Formula; Space group; Case; Method; Remark; Result; experiment
monoclinic MoRb₂O₂S₂; C2/c; -; HSE06; without LO-TO splitting; ω_max(Γ) 913 cm^-1; -
monoclinic GaLaSe₂; P2₁; -; AM05; -; volume 25 Å³/atom; -
monoclinic CaSrP; P2/m; -; HISS; -; computed energy band gap 0.0 eV; -
rutile PbO₂; -; [100] axis strained uniaxially by +1.5%; r2SCAN+rVV10; doubtful: the cells may differ in a second way, such as a distortion that only some of them made, so their differences needn't come from the stated change; computed energy band gap 0.2 eV; unstrained PbO2 (β, P42/mnm): optical gap = 1.7 eV